compound	space group	system	theory	mean atomic volume [Å^3/atom]
ordered Zn₀.₂₅Hg₀.₇₅S₀.₅Te₀.₅	R3m, rhombohedral	-	r²SCAN+rVV10	28.4
tetragonal Ag₂CdI₄	I4̄2m, tetragonal	-1.2% biaxial strain in the (100) plane	GFN1-xTB (tight binding)	37.5
ordered In₀.₄Ga₀.₄Al₀.₂P	R3m, rhombohedral	-	BEEF-vdW	23.2
VTiSiC3	P3m1	-	HISS	11.3
Ag₂CaO₄	I4₁/a, tetragonal	-	r2SCAN meta-GGA	12.7
Mg3Ga3Si2TaO14	P321	-	r²SCAN+D3(BJ)	10.9
NbTiMoS6	P3m1	-	rVV10	19.3
Na2SnGeCl6	R3	-1.5% uniaxial strain along [1-100]	PET-OMat-S (machine-learned potential)	31.2